VRu8 (I4/mmm) / r²SCAN / density of states within about 0.4 eV of the Fermi level 1.110 states/eV per atom